Computed values

At the r²SCAN+D3(BJ) level, C₁₀H₆S₂ (space group P-1) (at p = 0.5 GPa) (remark: doubtful) shows a hole mass (harmonic mean over directions) of 2.841 m_e. At the HSE06+D3 level, C4H12CuN2O4 (space group P21/c) (at 1 GPa) (remark: doubtful: two programs disagree under rVV10) shows a hole mass (harmonic mean over directions) of 4.225 m_e. According to r2SCAN meta-GGA, ZnSe (space group P42/mnm) (+0.75% biaxial strain in the (100) plane) has a hole mass (harmonic mean over directions) of 0.438 m_e, an energy relative to the unstrained cell of 0.781 meV/atom and a mean in-plane stress, positive in tension of 0.744 GPa. In the lab, unstrained ZnSe (zincblende, F-43m) shows a hole mass of 0.6 m_e. According to DFT (PBEsol), Hf₂La₂O₇ (space group P2₁) (constrained to the La₂Ti₂O₇ lattice) (remark: doubtful: two programs disagree under PBEsol) has a hole mass (harmonic mean over directions) of 2.328 m_e. At the DFT (PBEsol) level, TiAu₂K₂Se₄ (space group C222) (constrained to the K₂Ag₂TiSe₄ lattice) shows a hole mass (harmonic mean over directions) of 0.537 m_e and a median energy of the optical transitions of 3.672 eV. At the DFT (PBEsol) level, TiCs₂ClBr₅ (space group I4mm) (remark: doubtful) shows a hole mass (harmonic mean over directions) of 1.147 m_e. According to revTPSS, Cu3NbS4 (space group P-43m) (on the lattice of Cu3VS4) has a hole mass (harmonic mean over directions) of 0.751 m_e. According to GLLB-SC, SrS₃ (space group Aea2) ((001) biaxial strain, ε_∥ = +2.4%, ε_⊥ = 0) has a hole mass (harmonic mean over directions) of 0.916 m_e. At the MGGAC level, Fr₂TeCl₆ (space group Fm-3m) shows a hole mass (harmonic mean over directions) of 3.082 m_e and a median energy of the optical transitions of 8.961 eV. According to r2SCAN meta-GGA, Ruddlesden–Popper Ti₃Sr₄O₁₀ (at p = 12 GPa) has a hole mass (harmonic mean over directions) of 1.425 m_e. According to DFT (PBEsol), PbMgSSe (space group R3m) has a hole mass (harmonic mean over directions) of 0.285 m_e, a shear modulus (Hill average) of 32.61 GPa, a Young's modulus (Hill average) of 83.46 GPa, an elastic constant C11 of 99.71 GPa and an elastic constant C12 of 39.81 GPa. At the r2SCAN meta-GGA level, Pb5S2SeTe2 (space group I4mm) (+2.4% biaxial strain in the (110) plane, other dimensions held) shows a hole mass (harmonic mean over directions) of 0.444 m_e, an energy relative to the unstrained cell of 9.994 meV/atom and a mean in-plane stress, positive in tension of 2.031 GPa.